Simulation summary

At the r²SCAN+D3(BJ) level, Ti2MoS5Se (Cm) shows a mass density of 4.207 g/cm³, a mean nearest-neighbor separation of 2.424 angstrom, an a-axis length of 17.27 angstrom, a b of 3.285 angstrom, a lattice constant c of 6.293 angstrom and a conventional unit-cell parameter β of 107.7 deg.

According to r2SCAN meta-GGA, BaNbNO2 (P4mm) has a mass density of 6.256 g/cm³, a mean nearest-neighbor separation of 2.104 angstrom, an a-axis length of 4.051 angstrom, a lattice constant c of 4.468 angstrom and an average nearest-neighbor distance around Ba (CN = 10) of 2.929 angstrom.